Calculated properties

Formula, Case, Functional, Remark, Potential energy change ΔV at 77.11 fs along the trajectory [eV], Potential energy change ΔV at 98.53 fs along the trajectory [eV]
"rearranged form of amorphous HfO2 with F, then modified (added HF: 3.3 per nm²)", "recoil ejection of OH from the surface, recoil: 8.114 eV to whole OH, direction: outward normal, O-Hf bonds to surface: 3, depth of group's O below highest atom: 3.07 Å, cell: 1.19 nm², temperature: 0 K, one trajectory", r2SCAN molecular dynamics, a learned potential made the glass, 6.86, 7.04